Simulation summary

Calculations on Sn-site In (3-fold site) in rhombohedral Sn2Ge2STe3 (R3m, no. 160) (1 out of 8) with PET-OMat-S (machine-learned potential) yield a substitution energy of -0.08 eV. Calculations on Ag-site Cd (next to 2 Ag, 4 Cu, 2 In and 3 Sn) in monoclinic Ag3Cu2InSn2 (Pm, no. 6) (1 out of 12) with HSE yield a substitution energy of 0.18 eV.